DFT results

## Y3TiO6 [R3, no. 146]
r2SCAN meta-GGA results
total magnetic moment per atom: 0.10 μB per atom